Calculated properties

[r²SCAN+rVV10] C₃H₆N₈Na₂O₄ (P-1): electron mass (at 6° from a) = 6.4 m_e, electron mass (at 17° from the normal to the ab plane) = 12 m_e, electron mass (at 20° from b) = 46 m_e